{"formula": "monoclinic HgPSbSn3", "sg": "P21/m, #11", "case": "(010) face, 4.0 Å thick film", "xc": "GAM", "CBM depth below vacuum [eV]": 4.06}